Simulation summary

With HSE06 ΔSCF on r2SCAN+rVV10 geometries, we obtain for a C atom (bonded to 2 H and 2 C; C-C 1.52 to 1.53 Å; one of 2 alike) of intact adsorbed HexSH on dehydrated a-SiO₂ surface carrying free OH groups (1.4 per nm²) alongside strained, exposed Si atoms (areal coverage of 0.69 per square nanometer) (remark: its lab check passed, but had no case like this; one small patch, and a learned potential made the glass; the surface is metastable, as it has a lower form) an E_B(C 1s) (adsorbate-free surface E_vac = 0, calibrated to one experimental line) of 290.24 eV.